* UNBr (space group P4/nmm): HSE06+D3(BJ) net magnetic moment 0.67 μB per atom
* Zr3Fe2Au (space group P4/mmm): EAM (force field) (remark: without LO-TO splitting) highest zone-center phonon frequency 236 cm⁻¹
* Sc4SiGeSe2 (space group P2/m): r2SCAN meta-GGA density 4.368 g/cm³, mean distance to the nearest neighbour 2.724 Å, lattice constant a 6.689 Å, lattice constant b 3.866 Å, lattice constant c 6.821 Å, β of the conventional cell 109.1 °
* O6Pb2TcZn (space group I4/m): r2SCAN meta-GGA volume 12.5 Å³ per atom
* Kr (space group Fm-3m): PET-OMAD-S+D3(BJ) (machine-learned potential) volume 138.4 Å³ per atom
* Cr3Te4 (space group R-3): r2SCAN meta-GGA volume 23.1 Å³ per atom
* Bi2S3SbSc6 (space group C2/m): HSE03 calculated band gap 0.00 eV
* Hf5Rh4Sc (space group P4/mmm): optB88-vdW (remark: doubtful: it includes the strain energy of another functional's geometry) formation energy -0.68 eV per atom
* ScCuAl4Ge2 (space group R-3m), +1.2% shear strain between [0001] and [11-20]: PET-MAD-S 1.6 (machine-learned potential) energy relative to the unstrained cell 0.371 meV/atom, shear stress 0.549 GPa
* InSbTe4 (space group P-1): SevenNet-l3i5 (machine-learned potential) formation energy -0.13 eV per atom
* InNi2U2 (space group P4/mbm), +0.8% equibiaxial strain in (001): DFT (PBEsol) volume 18.2 Å³ per atom
* C10H12N2O8S2 (space group P-1), +2% equibiaxial strain in (001): r²SCANh calculated smallest direct gap 4.753 eV